formula  space group  theory  remark  highest Γ-point phonon frequency [cm^-1]
CaYRh2Zn  Imm2  r²SCAN  without LO-TO splitting  229
Cl6MoTl2  I4/mmm  r²SCAN+U+rVV10  has imaginary modes; without LO-TO splitting  346
Mo2S4V  C2/m  r²SCAN+U  without LO-TO splitting  375
CaMo2O4  Fd-3m  r²SCAN+U  without LO-TO splitting  582